Calculated properties

## Lu₂Se₃ (space group #15)
optB86b-vdW results
remark: doubtful: it includes the strain energy of another functional's geometry
energy per atom referenced to the R3̄c structure: -9.47 meV/atom